Simulation summary

Calculations on NOSb (space group Cc, no. 9) with HSE06 yield a density ρ of 4.033 g/cm^3, a nearest-neighbor distance averaged over all atoms of 1.917 angstrom, a lattice parameter a of 8.028 angstrom, a unit-cell edge length b of 7.858 angstrom, a c-axis length of 5.429 angstrom and a β (conventional cell) of 133.1 degrees.

Calculations on Ga2Ru3W (space group P4/mmm, no. 123) with HSE06 yield a computed band gap of 0.0 eV.

Calculations on Cd2Li2Rb2SSe3 (space group C2, no. 5) with PET-MAD-S 1.6 (machine-learned potential) yield a formation energy from the elements of -1.2 eV per atom.

Calculations on BeSe5Zn4 (space group I-4, no. 82) with PBEsol+D3(BJ) yield a directional harmonic mean hole mass ⟨1/mh*⟩⁻¹ of 0.264 m_0.

Calculations on NS2O (space group P-1) (at 8 GPa) with vdW-DF-cx yield a computed band gap of 1.3 eV.

With r²SCAN, we obtain for Ga3In2N4Sb (space group R3m, no. 160) a DOS within ~0.2 eV of EF of 0.107 states/eV per atom.

Calculations on Ru2Ni (space group P-3m1) (+2.4% biaxial strain in the (0001) plane) with TM yield a DOS within ~0.2 eV of EF of 1.479 states/eV per atom, a Fermi velocity averaged over the Fermi surface of 3.422 10⁵ m/s, an E(ε) − E(0) of 26.45 meV/atom and a mean in-plane stress (negative in compression) of 13.80 GPa.

With r²SCAN, we obtain for InGaAl4P6 (space group P3m1) a me* of 0.39 m_0.